Simulation summary

Cs4Sn4BrCl11 (space group Pm)
functional: PET-OMAD-S+D3(BJ) (machine-learned potential)
K_0: 21 GPa